Calculated properties

* Ga2AlN2As [No. 156], silicon atom occupying a nitrogen lattice site (Si_N) (next to 4 Ga), 1 of 8 replaced: PBE+D3(BJ) mean density of states in a window of roughly ±0.4 eV centred on E_F 0.113 states/eV per atom